{"compound": "cubic AuIn", "space_group": "Pm3̄m", "method": "PET-OMAD-S (machine-learned potential)", "E_f [eV per atom]": -0.08, "experiment": "AuIn (phase not stated): formation enthalpy -10.8 kcal/mol (298.15 K)"}
{"compound": "monoclinic MgZn₆O₇", "space_group": "Cm", "method": "PBE", "E_f [eV per atom]": -1.61}
{"compound": "tetragonal SnTi₃Se₈", "space_group": "P4̄", "method": "PBEsol", "E_f [eV per atom]": -0.66}
{"compound": "trigonal LiNbO₂ (lithium niobite)", "space_group": "P3̄m1", "method": "PBE", "E_f [eV per atom]": -1.95}
{"compound": "Er2Ta3Mn2Co12", "space_group": "R-3m", "method": "PBE", "E_f [eV per atom]": -0.04}
{"compound": "Sr2CdOsO6", "space_group": "Fm-3m", "method": "MACE-MPA-0 (machine-learned potential)", "E_f [eV per atom]": -1.93}
{"compound": "triclinic Fe₆MoO₁₂", "space_group": "P1", "method": "PBE+U", "E_f [eV per atom]": -1.71}
{"compound": "tetragonal TaCoNiSi₂", "space_group": "I4̄m2", "method": "PBE", "remark": "doubtful: it includes the strain energy of another functional's geometry", "E_f [eV per atom]": -0.47}
{"compound": "CaMgOS", "space_group": "Cm", "method": "r2SCAN", "remark": "doubtful: it includes the strain energy of another functional's geometry", "E_f [eV per atom]": -2.40}
{"compound": "orthorhombic Rb₂OsCl₃Br₃", "space_group": "Fmm2", "method": "r2SCAN", "remark": "doubtful: it includes the strain energy of another functional's geometry", "E_f [eV per atom]": -1.32}
{"compound": "GaAlO3", "space_group": "R32", "method": "AM05", "remark": "doubtful: it includes the strain energy of another functional's geometry", "E_f [eV per atom]": -2.50}
{"compound": "NbMoNi6", "space_group": "P-6m2", "method": "LDA", "E_f [eV per atom]": -0.21}
{"compound": "WTe₂ (tungsten ditelluride)", "system": "2D slab", "method": "PET-OMat-S (machine-learned potential)", "E_f [eV per atom]": -0.09}
{"compound": "Cd5PbSe6", "space_group": "P-3m1", "method": "PBEsol", "E_f [eV per atom]": -0.48}
{"compound": "orthorhombic Sn₂Si₃CGe₄", "space_group": "Imm2", "method": "PBEsol", "E_f [eV per atom]": 0.28}
{"compound": "monoclinic Cu₂In₂S₃Se", "space_group": "C2", "method": "PBEsol", "E_f [eV per atom]": -0.49}